At the optB88-vdW//rev-vdW-DF2 level, Al(CH3)2Cl2/θ-CuAl2(001) (Al-terminated) (remark: the same calculation in rev-vdW-DF2 missed its lab check; some starts fell apart, so it may be short-lived) shows a formation energy referenced to solid Al and gas-phase CH4, HCl and H2 of -3.19 eV.
At the PBEsol + Landauer transport level, Si solute at the fcc Ir Σ3 (111)[1-10] STGB (coherent twin) (substitutional solute on the Ir site, 1.3 atoms nm⁻²) (remark: the same calculation in r2SCAN missed its lab check on pure metals' clean boundaries; may not be converged) shows an additional specific resistance due to the solute of 0.106 fΩ m², an ASR (area-specific resistance) of 0.202 fΩ m², a mean electron reflectance of 27.9 % and an areal Landauer conductance of 1.380 ×10¹⁵ S/m².
According to LAK + defect scattering theory, Cd at a substitutional site (CdW) in tungsten (space group Im-3m) (remark: spin-orbit coupling would change it) has a residual resistivity per atomic percent in the dilute limit of 15.4 μΩ cm per at.%.
At the r²SCAN+rVV10 level, layered hexagonal (held flat) GaN with Zn on 16.7% of the cation sites and Nb on 8.33% of the cation sites (stress-free, one quasi-random Ga36Zn8Nb4N48 cell) shows an average volume per cation of 22.65 Å3 and a lattice parameter ratio c/a of 1.399.
According to RPBE//rev-vdW-DF2, the elementary step *Al(CH3)3 + *RuF5 → *Al(CH3)3F + *RuF4 on the Ru(0001) surface (remark: this method puts whole depositions too far uphill; a bond is so stretched that an adsorbate may be little more than its pieces; a pose with a barely broken bond is lower) has a ΔE of reaction with adsorbates at infinite separation of -1.71 eV.
At the r²SCAN+rVV10//rev-vdW-DF2 level, the loss of one O atom from adsorbed MoOF to the Mo(110) surface, leaving MoF* and O* (remark: the same calculation in rev-vdW-DF2 missed its lab check) shows a forward barrier Ea,fwd, referenced to the adsorbed reactant of 0.67 eV.
At the r²SCAN level, oxygen vacancy (V_O) in amorphous indium gallium oxide with In:Ga = 1:2 (model 6 (180 atoms/cell), Fermi level at EC, reservoir ½O2) (remark: a learned potential made the glass; not checked against measurements) shows a formation energy at the most stable site in charge state +2 of 2.32 eV and a formation energy at the most stable site in charge state 0 of 2.83 eV.
At the HSE06 on r²SCAN+rVV10 geometries level, a free-standing (100) film of 6 cation layers cut from antipolar orthorhombic (Pbca) ZrO2 (indexed on a 10.1 × 5.3 × 5.1 Å cell, with 1 NH3 taken up on each face per 27 Å² cell) (remark: this method missed its lab check; sensitive to the arrangement of H; the k-mesh can miss a band edge) shows an E_vac − E_VBM(bulk) averaged over both surfaces of 6.50 eV.